DFT results

* LiCuCl₂ (space group R3̄m, #166): PBE+D3 electron effective mass m* 0.37 m₀
* Pb3Ti2SnO9 (space group Pm), +0.8% uniaxial strain along [010]: DFT (PBE) (remark: doubtful) electron effective mass m* 1.43 m₀
* LiAg3H4F8 (space group R-3m), at 1.5 GPa: DFT-LDA electron effective mass m* 0.59 m₀
* CdZnSe2 (space group P-4m2): DFT (PBE) electron effective mass m* 0.07 m₀
* ScGa₄Al₃N₈ (space group Pm, #6), -3% axial strain in the [100] direction: DFT (PBEsol) electron effective mass m* 0.25 m₀
* AlBP2 (space group P3m1): r2SCAN meta-GGA electron effective mass m* 0.41 m₀
* Al2PAs (space group R3m): rSCAN electron effective mass m* 0.32 m₀
* titanium orthosilicate (space group F4̄3m, #216): DFT (PBE) electron effective mass m* 3.53 m₀